| crystal | system | functional | remark | isotropic ⁷⁵As hyperfine coupling a [MHz] | axial ⁷⁵As hyperfine coupling b (A∥ = a + 2b) [MHz] |
|---|---|---|---|---|---|
| GaAs | complex formed by B replacing Ga and a Ga antisite on the As site, charge -1, spin 1/2, about Cs symmetry, nucleus: As with 4 Ga at 2.45 to 2.51 Å, 3.95 Å from the atom with the most spin, mean of 2 alike | PBEsol on HSE06 geometries | the isotropic part lacks core polarization; in a test radical the isotropic part was over 25% off the all-electron value | 83.3 | 25.3 |